First-principles data

| Crystal | Symmetry | System | Functional | Result |
|---|---|---|---|---|
| Co2Mn3O8 | C2/m | neutral Mn-on-Co antisite, 26-atom cell | HSE | calculated largest gap near E_F 2.089 eV; calculated energy gap between occupied and unoccupied states 2.089 eV; net spin magnetisation per cell 4 Bohr magnetons; largest on-site spin moment 4.192 Bohr magnetons |
| monoclinic Ta2W2Se7Te | Pm, monoclinic | Nb atom occupying a Ta lattice site (next to 5 Se and 1 Te), 1/4 substitution | rVV10 | energy of substitution -0.26 eV |